Computed values

crystal	symmetry	method	result
FeZnBiLaO6	Pc, monoclinic	r2SCAN+U	enthalpy of formation -1.99 eV/atom
InTi3C	Cmcm, orthorhombic	DFT (r2SCAN)	average QTAIM atomic volume of Ti 11.7 Å3; average QTAIM atomic volume of In 27.8 Å3; average QTAIM atomic volume of C 14.2 Å3
Pt2MgYP2	P63/mmc, hexagonal	DFT (r2SCAN)	nearest-neighbour Pt–P distance 2.35 Å; nearest-neighbour Mg–Pt distance 2.83 Å; nearest-neighbour Y–P distance 2.95 Å
ZnFe2Ti	P4/mmm, tetragonal	DFT (r2SCAN)	net magnetization 0.70 μB/atom
RbKAsH	Cm	r2SCAN+rVV10	electron density-of-states effective mass 0.31 m_e; Nc at 300 K 4.2e+18 cm^-3; CB1–CB2 separation 1.94 eV; mh 3.4 m_e; density of states effective mass of holes 14 m_e; NV (300 K) 1.3e+21 cm^-3
Y3Li4AsS8	R-3m, rhombohedral	r2SCAN shifted to the HSE06 gap	static refractive index n(0) 2.60; optical permittivity ε_opt 6.74; RI at 589 nm 2.83; birefringence in the long-wavelength limit 0.152; birefringence value (Δn) at λ = 589 nm 0.221; Abbe value 8.2
α-copper molybdate	-	DFT (r2SCAN)	net magnetization 0.06 μB/atom
CdHf2	I4/mmm, tetragonal	DFT (r2SCAN)	average QTAIM atomic volume of Hf 19.7 Å3; average QTAIM atomic volume of Cd 24.6 Å3